DFT results

## bare W(110) versus amorphous Si3N4 with 4.3 NH2 and 4.3 NH per nm², initial uptake of bis(cyclopentadienyl)dimethylhafnium after the inhibitor butanal (100 Pa; a full layer wherever it stays), precursor at 10 Pa
transition-state theory on optB88-vdW//r²SCAN+rVV10 (no better than guessing on published processes) results
remark: r2SCAN+rVV10 missed its lab check on sticking probabilities; first steps on ideal surfaces, not a film's selectivity; one patch of a glass that a learned potential made; the slab has a lower form; this approach missed its lab check on selectivity; uptake on W(110) is rough
lg of the substrate-to-substrate uptake rate ratio, W(110) divided by Si3N4, T = 150 °C: 3.8
lg of the substrate-to-substrate uptake rate ratio, W(110) divided by Si3N4, T = 250 °C: 3.2